Computed values

1. monoclinic ZrO2 in P21/c, N on O's site next to Si on Zr's site, charge -1, on the O site with 4 Zr at 2.15 to 2.27 Å, atom: Zr with 6 O at 2.09 to 2.24 Å and 1 N at 2.28 Å, 2.3 Å from the defect: PBEsol ΔSCF on r2SCAN geometries (remark: such values missed their lab check, which had only other elements) core-level Zr 3d binding-energy shift (relative to the perfect crystal) -0.40 eV